DFT results

Cd2As2O7 (cadmium pyroarsenate) (space group #2) by LDA -> electron effective mass 0.28 m₀